formula & space group & functional & elastic stiffness constant C$_{44}$ [GPa] & Voigt-Reuss-Hill Poisson ratio ν$_{VRH}$ & polycrystalline longitudinal elastic wave velocity v$_l$ [km s⁻¹] & speed of sound (shear waves, polycrystal) [km s⁻¹] & Debye temperature from elastic wave velocities [K] \\
\hline
BeTe & F-43m & DFT (PBEsol) & 50.80 & 0.224 & 4.752 & 2.834 & 333.1 \\